CaInAuAl (space group Cmc2$_{1}$) was studied in DFT (PBEsol), where its ΔH$_{f}$ equals -0.58 eV atom⁻¹.